With DFT-HSE06, we obtain for Be3MgSe4 (#38) a calculated smallest direct band-gap energy Eg,dir of 3.47 eV.

With DFT-r2SCAN, we obtain for Na2NbO6Ru (#74) a calculated smallest direct band-gap energy Eg,dir of 1.01 eV.

With DFT-HSE06, we obtain for CsMo3RbSb3Se3Tc3 (#11) a calculated smallest direct band-gap energy Eg,dir of 0.35 eV.

With DFT-HSE06, we obtain for Cs2F4O3W (#36) a calculated smallest direct band-gap energy Eg,dir of 4.94 eV and a calculated energy gap including spin-orbit interaction of 4.89 eV.

Calculations on SbB3O6 (P213) with DFT-r2SCAN yield a calculated smallest direct band-gap energy Eg,dir of 5.58 eV.

Calculations on Cs3P7 (P41) with DFT-HSE06 yield a calculated smallest direct band-gap energy Eg,dir of 3.14 eV and a calculated energy gap including spin-orbit interaction of 3.10 eV.

With DFT-HSE06, we obtain for Mg6Zn5In2Sb2O18F2 (I-4) a calculated smallest direct band-gap energy Eg,dir of 3.37 eV.

Calculations on CuLiTe2Zn (#160) with DFT-r2SCAN yield a calculated smallest direct band-gap energy Eg,dir of 1.09 eV and a calculated energy gap including spin-orbit interaction of 0.92 eV.

Calculations on O7Si4 (#145) with DFT-HSE06 yield a calculated smallest direct band-gap energy Eg,dir of 4.14 eV, a crystallographic density Dx of 2.63 g/cm3 and an energy relative to the most stable decomposition products of 103 meV/atom.

With DFT-HSE06, we obtain for O8SeSi4 (#1) a calculated smallest direct band-gap energy Eg,dir of 2.86 eV and a calculated energy gap including spin-orbit interaction of 2.64 eV.

Calculations on Be2O8Te3 (#15) with DFT-HSE06 yield a calculated smallest direct band-gap energy Eg,dir of 4.73 eV and a calculated energy gap including spin-orbit interaction of 4.57 eV.

Calculations on Mo3O11Y (#4) with r2SCAN+U yield a calculated smallest direct band-gap energy Eg,dir of 1.26 eV.

With DFT-HSE06, we obtain for Li4MgO3 (#44) a calculated smallest direct band-gap energy Eg,dir of 6.06 eV, a crystallographic density Dx of 2.21 g/cm3 and an energy relative to the most stable decomposition products of 63 meV/atom.

With r2SCAN+D4, we obtain for YAgTh2Te6 (C2/m) a calculated smallest direct band-gap energy Eg,dir of 1.81 eV.

With DFT-HSE06, we obtain for Ca4Ge2S3 (#194) a calculated smallest direct band-gap energy Eg,dir of 1.62 eV and a calculated energy gap including spin-orbit interaction of 1.19 eV.

With DFT-HSE06, we obtain for Ba2CaO3 (#164) a calculated smallest direct band-gap energy Eg,dir of 3.79 eV.